Computed values

Task: estimate the DFT (r2SCAN) result for tetragonal Ir2FeAl [P4/mmm].
Answer: density 14.36 g cm⁻³, cohesive energy 6.23 eV atom⁻¹ and density of states at the Fermi level 0.27 per eV per atom

Task: estimate the r²SCAN+rVV10 result for rhombohedral PbSnS2 [R-3m].
Answer: modulus of rigidity 34 GPa and E 85 GPa

Q: What does r²SCAN+rVV10 give for orthorhombic Hg2ZnS3 [Cmc21]?
A: The atomic volume is 23.3 Å³ per atom.

Task: estimate the r²SCAN+DMFT at 600 K with a fixed double counting, paramagnetic result for Nb2Fe3Zn [P63/mmc] (double counting: fixed, bands: r2scan, kelvin: 600).
Answer: Eg (DMFT, paramagnetic) 0.0 eV, maximum persistent local magnetic moment along one axis in the paramagnetic state (DMFT) 0.97 μ_B and largest unscreened (instantaneous) local moment along one axis within DMFT 1.98 μ_B

Task: estimate the r²SCAN+D4 result for rhombohedral S6O18 [R-3].
Answer: ΔHf -1.13 eV atom⁻¹
Measurements on SO3 (β, P21/c) find a formation enthalpy of -105.92 kcal/mol (298 K).

Q: What does r²SCAN+rVV10 give for Zr2SnO5 [P21/c]?
A: The atomic volume is 13.1 Å³ per atom.

Q: What does DFT (r2SCAN) give for cubic Mn9Co16Si7 [Fm-3m]?
A: The modulus of rigidity is 129 GPa and the E is 327 GPa.

Q: What does DFT (r2SCAN) give for trigonal YIn4N5 [P3m1]?
A: The density is 6.64 g cm⁻³, the energy relative to competing phases is 25 meV atom⁻¹, the cohesive energy is 4.21 eV atom⁻¹ and the density of states at the Fermi level is 0.09 per eV per atom.

Q: What does DFT (r2SCAN) give for the (0 0 1) face of scandium aluminate perovskite [Pnma]?
A: The E_vac − E_VBM is 7.08 eV.

Q: What does r²SCAN+rVV10 give for monoclinic Bi4O2(SO4)S3 [C2]?
A: The computed Eg is 1.99 eV.

Task: estimate the DFT (r2SCAN) result for the (2 1 1) face of tetragonal perovskite barium titanate.
Answer: surface energy σ 1.02 J m-2

Task: estimate the DFT (r2SCAN) result for rhombohedral GdInO2 [R-3m].
Answer: largest atomic magnetic moment 6.85 μ_B, magnetisation μ0M 0.00 T and FM stabilisation energy against the most favourable competing order -5 meV per magnetic atom

Task: estimate the DFT (r2SCAN) result for hexagonal LaCrC2 [P63/mmc].
Answer: computed Eg 0.00 eV

Task: estimate the r²SCAN+rVV10 result for orthorhombic Bi3GaSe6 [Pnma].
Answer: ΔHf -0.48 eV atom⁻¹

Q: What does r²SCAN+rVV10 give for the (2 0 1) face of tetragonal Zn4P2S [P43212] (remark: perhaps lowered by a distortion)?
A: The surface energy σ is 0.80 J m-2.

Task: estimate the DFT (r2SCAN) result for the (101) surface of BaMgSbBr [P4/nmm].
Answer: surface energy σ 0.39 J m-2

Q: What does r²SCAN+rVV10 give for orthorhombic Mg3O2(SeO3) [Pnma]?
A: The density is 4.07 g cm⁻³, the energy relative to competing phases is 81 meV atom⁻¹ and the cohesive energy is 4.77 eV atom⁻¹.

Q: What does hybrid DFT (HSE06) give for monoclinic Ca2Fe2TaN5 [C2]?
A: The atomic volume is 11.8 Å³ per atom.

Q: What does r²SCAN+rVV10 give for monoclinic W3S7 [P2]?
A: The atomic volume is 20.1 Å³ per atom.

Q: What does r²SCAN+rVV10 give for MnGaAlS4 [P3m1]?
A: The largest atomic magnetic moment is 4.28 μ_B, the magnetisation μ0M is 0.00 T and the FM stabilisation energy against the most favourable competing order is -17 meV per magnetic atom.

Q: What does DFT (r2SCAN) give for the (100) surface of LiCuFe3Se4 [P-43m] (remark: may be polar)?
A: The surface energy σ is 0.76 J m-2.

Task: estimate the DFT (PBEsol) result for trigonal CoNi [P-3m1].
Answer: magnetic moment per atom 1.12 μB per atom
In the lab, CoNi (Fm-3m) shows a saturation moment per atom of 1.2 μB (extrapolated to 0 K and infinite field, magnetic induction).

Q: What does r²SCAN+rVV10 give for rhombohedral B34O9S28 [R3]?
A: The density is 2.50 g cm⁻³, the energy relative to competing phases is 32 meV atom⁻¹ and the cohesive energy is 5.49 eV atom⁻¹.

Task: estimate the DFT (r2SCAN) result for orthorhombic AgTiVO5 [Pnma].
Answer: atomic volume 13.2 Å³ per atom